Computed values

baddeleyite (zirconium oxide), Cr substituting for Zr, charge 0, spin 1, about C1 symmetry, nucleus: Zr with 7 O at 2.04 to 2.28 Å, 3.1 Å from the atom with the most spin / HSE06 (remark: hardly checked against measurements for such a metal; the isotropic part is numerically unsure by about 3 MHz; the isotropic part lacks core polarization) / isotropic ⁹¹Zr hyperfine coupling a -9.70 MHz